Calculated properties

| Formula | System | Method | Remark | Result |
|---|---|---|---|---|
| monoclinic (P21/c) ZrO2 with Sn on 12.5% of the cation sites | stress-free, one quasi-random Zr28Sn4O64 cell | r²SCAN | - | average clamped static dielectric constant 20.0; minimum principal value of the static relative permittivity tensor at fixed strain 16.2; middle eigenvalue of the static dielectric tensor at fixed strain 20.6; largest principal static ε_r at constant strain 23.3 |
| rutile TiO2 | (101) film strained 50% of the way to the lattice of IrO2, space group P21/c, the ideal rutile cell's axes, single domain at 0 K and fixed strain | r²SCAN+rVV10 with PBEsol's Born charges and ε∞ | this method missed its lab check; functionals disagree over twofold along one direction; undoped rutile TiO2 comes out much too soft | mean zero-frequency dielectric permittivity ε(0) 280; out-of-plane ε(0) 357; static κ along the a axis 264; static relative permittivity along the b axis 206; ε_c(0) 369 |
| Pca2_1 ZrO2:(La,Y) with 3.12% La and 3.12% Y on the cation sublattice and 1.56% charge-compensating V_O on the O sublattice | cell and ions relaxed to zero stress, single Zr30LaYO63 SQS cell | r²SCAN+rVV10 | - | average clamped static dielectric constant 25.5; ε_11^S (static, a = long axis) 21.9; clamped static relative permittivity along b 26.4; low-frequency dielectric constant along [001], the polar axis, at constant strain 28.1 |
| ZrO2 in the tetragonal P42/nmc structure with Zn replacing 9.38% of the cations, charge-balanced by vacancies on 4.69% of the O sites | cell and ions relaxed to zero stress, single Zr29Zn3O61 SQS cell | r²SCAN | the same calculation in r2SCAN+rVV10 missed its lab check; the tetragonal cell is distorted, and is tetragonal only on average | average clamped static dielectric constant 28.7; minimum principal value of the static relative permittivity tensor at fixed strain 25.7; middle eigenvalue of the static dielectric tensor at fixed strain 28.2; largest principal static ε_r at constant strain 32.1 |
| Pca2₁ HfO2 with Si on 6.25% and Ce on 6.25% of the cation sites | cell and ions relaxed to zero stress, single Hf28Si2Ce2O64 SQS cell | DFT-LDA | - | average clamped static dielectric constant 23.7; ε_11^S (static, a = long axis) 19.4; clamped static relative permittivity along b 25.1; low-frequency dielectric constant along [001], the polar axis, at constant strain 26.6 |
| polar orthorhombic HfO2 (space group 29) with cation-site Cr at 6.25% and compensating O vacancies on 1.56% of the O sublattice | cell and ions relaxed to zero stress, single Hf30Cr2O63 SQS cell | GGA-PBEsol | - | average clamped static dielectric constant 21.8; ε_11^S (static, a = long axis) 19.6; clamped static relative permittivity along b 23.8; low-frequency dielectric constant along [001], the polar axis, at constant strain 21.9 |
| monoclinic P21/c ZrO2 with 3.12% Si substitution on the cation sublattice and 1.56% uncompensated vacancies on the O sublattice | cell and ions relaxed to zero stress, single Zr31SiO63 SQS cell | DFT-LDA | not checked against measurements | average clamped static dielectric constant 19.2; average ion-clamped dielectric constant ε_∞ 5.52; minimum principal value of the static relative permittivity tensor at fixed strain 15.9; middle eigenvalue of the static dielectric tensor at fixed strain 19.8; largest principal static ε_r at constant strain 21.9 |
| B-doped monoclinic HfO2 (P21/c) with B on 6.25% of cation sites and charge-compensating vacancies on 1.56% of O sites | cell and ions relaxed to zero stress, single Hf30B2O63 SQS cell | GGA-PBEsol | - | average clamped static dielectric constant 17.1; minimum principal value of the static relative permittivity tensor at fixed strain 14.9; middle eigenvalue of the static dielectric tensor at fixed strain 17.5; largest principal static ε_r at constant strain 18.9 |
| Pca2_1 Hf0.5Zr0.5O2:(Y,Ge) with 6.25% Y and 3.12% Ge on the cation sublattice and 1.56% charge-compensating V_O on the O sublattice | cell and ions relaxed to zero stress, single Zr15Hf14Y2GeO63 SQS cell | r²SCAN | - | average clamped static dielectric constant 24.5; ε_11^S (static, a = long axis) 20.7; clamped static relative permittivity along b 25.8; low-frequency dielectric constant along [001], the polar axis, at constant strain 27.1 |
| Ge-doped monoclinic ZrO2 (P21/c) with 25% of cation sites substituted | cell and ions relaxed to zero stress, single Zr24Ge8O64 SQS cell | HSE | the monoclinic phase is strongly distorted | average clamped static dielectric constant 20.6; minimum principal value of the static relative permittivity tensor at fixed strain 16.1; middle eigenvalue of the static dielectric tensor at fixed strain 20.6; largest principal static ε_r at constant strain 25.2 |
| perovskite-type SrTiO3 | (001) film at +3% biaxial strain, space group Ima2, pseudocubic axes a ≤ b, single domain at 0 K and fixed strain | GGA-PBEsol | the same calculation in r2SCAN+rVV10 missed its lab check; the cell is polar, so this may be a frozen ferroelectric's response; omits the quantum motion that keeps real SrTiO3 non-polar | mean zero-frequency dielectric permittivity ε(0) 54.3; out-of-plane ε(0) 69.5; static κ along the a axis 46.7; static relative permittivity along the b axis 46.7; ε_c(0) 69.5 |
| Y-doped monoclinic ZrO2 (P21/c) with Y on 6.25% of cation sites and charge-compensating vacancies on 1.56% of O sites | on a (001) polar-phase template at -1% epitaxial strain, in its own energetically favored orientation, one Zr30Y2O63 quasirandom configuration | r²SCAN | not checked against measurements | average clamped static dielectric constant 19.1; zero-frequency out-of-plane permittivity, strain-clamped, with the long axis along the film normal and an in-plane twofold axis 16.5; average ion-clamped dielectric constant ε_∞ 4.78; minimum principal value of the static relative permittivity tensor at fixed strain 16.2; middle eigenvalue of the static dielectric tensor at fixed strain 20.2; largest principal static ε_r at constant strain 20.9 |